Calculated properties

r2SCAN+D3(BJ) gives C10H10F6ClN2P (No. 12) (remark: doubtful) a harmonic mean of the directional hole effective masses of 6.617 m0.
r2SCAN+D3(BJ) gives ordered La2Si0.5Ge0.5Br2 (No. 10) (applied [100]–[010] shear of +3.6%) (remark: doubtful) a harmonic mean of the directional hole effective masses of 0.893 m0.
GGA-PBEsol gives MgHgZnTe3 (Imm2) a harmonic mean of the directional hole effective masses of 0.167 m0.
GGA-PBEsol predicts that ordered NbCoSi0.5Ge0.5 (No. 115) (ε_[001] = -2.4%, uniaxial) has a harmonic mean of the directional hole effective masses of 0.574 m0, an E_strain of 7.879 meV atom⁻¹ and a uniaxial stress (tension positive) of -7.262 GPa.
vdW-DF2 predicts that AlO (No. 44) (-3% biaxial strain in (010), no Poisson relaxation) has a harmonic mean of the directional hole effective masses of 1.477 m0, an E_strain of 23.29 meV atom⁻¹ and a mean biaxial stress (tension positive) of -8.496 GPa.
GGA-PBEsol predicts that BaSc2B2O7 (No. 63) has a harmonic mean of the directional hole effective masses of 2.245 m0.
r2SCAN+D3(BJ)-ATM gives Bi2SbGaS6 (No. 160) a harmonic mean of the directional hole effective masses of 1.280 m0.
TASK gives Kr (Fm-3m) (remark: doubtful) a harmonic mean of the directional hole effective masses of 3.488 m0.
GGA-PBEsol gives SrPbSe2 (No. 123) a harmonic mean of the directional hole effective masses of 0.130 m0.
LDA predicts that C2P2O6S2 (No. 15) (6 GPa) (remark: doubtful) has a harmonic mean of the directional hole effective masses of 0.993 m0.
GGA-PBEsol gives wolframite-type ScTaO4 (No. 13) (ε_[010] = -1.2%, uniaxial) (remark: doubtful) a harmonic mean of the directional hole effective masses of 2.395 m0.
rVV10 gives C22H14N2O2S (No. 15) (+1.6% biaxial strain in (100), no Poisson relaxation) (remark: doubtful) a harmonic mean of the directional hole effective masses of 6.807 m0.
rev-vdW-DF2 predicts that CO2-III (ε_[100] = +1.2%, uniaxial) has a harmonic mean of the directional hole effective masses of 2.939 m0, an E_strain of -0.091 meV atom⁻¹ and a uniaxial stress (tension positive) of 0.154 GPa.
SOGGA11 gives M-type LuTaO4 (No. 15) (+1% (001) biaxial strain) a harmonic mean of the directional hole effective masses of 2.038 m0.
r2SCAN+D3(BJ) predicts that C5H8S3 (C2/c) has a harmonic mean of the directional hole effective masses of 2.695 m0.
r2SCAN+D3(BJ) predicts that ordered Ta0.5Nb0.5I3Br (No. 5) (+1.5% axial strain along [010] at fixed cross-section) (remark: doubtful) has a harmonic mean of the directional hole effective masses of 0.864 m0.